formula	space group	case	functional	critical temperature for superconductivity at an electron doping concentration of 0.1 per atom [K]	superconducting transition temperature from anisotropic theory with 0.1 added electrons per atom [K]	electron-phonon coupling strength with 0.1 extra electrons per atom	logarithmically averaged phonon energy ħω_log with 0.1 added electrons per atom [meV]
full-Heusler AuBiSr2	-	carriers: electrons, per-atom: 0.1	DFT-PBEsol	0.5	0.6	0.47	5.6
ordered Ta0.5Nb0.5O2	P2_1, No. 4	carriers: electrons, per-atom: 0.1	DFT-PBEsol	20.0	22.5	1.04	23.1
Sr3As4	Fdd2	carriers: electrons, per-atom: 0.1	DFT-PBEsol	5.2	5.4	0.82	9.4
1T-SSeSn	-	carriers: electrons, per-atom: 0.1	DFT-PBEsol	9.5	9.5	0.91	13.3